Computed values

Q: What does r²SCAN+rVV10 give for monoclinic C₁₄H₁₂CuN₄O₄ in P2₁/c, #14?
A: The volume per atom is 9.5 Å³ per atom.

Q: What does DFT (r2SCAN) give for HfIrGa2 in Cmcm?
A: The volume per atom is 16.4 Å³ per atom.

Q: What does DFT (r2SCAN) give for tetragonal GaPt₄Ni₄ in I4/mmm, #139?
A: The volume per atom is 13.1 Å³ per atom.

Task: estimate the DFT (r2SCAN) result for tetragonal Au₅Y₄Ba in P4/mmm, #123.
Answer: volume per atom 24.5 Å³ per atom